Calculations on Hf4Zn3In (space group Pmmm) with DFT-r2SCAN yield a plasma frequency of 3.64 eV, a rms Fermi velocity of 3.88 ×10⁵ m/s, a resistivity times mean free path of 15.6 ×10⁻¹⁶ Ω m², a lowest plasma frequency of 3.14 eV, a highest plasma frequency of 3.86 eV and a resistivity times mean free path along best axis of 13.7 ×10⁻¹⁶ Ω m².